DFT results

Task: estimate the HSE06 result for P on Si's site next to interstitial O in alpha-quartz SiO2 [P3221] (net spin 0 μB at charge +1 and 1 μB at charge 0, in a metastable form at charge 0).
Answer: transition level above valence band (+1/0) 2.79 eV and transition level below conduction band (+1/0) 5.03 eV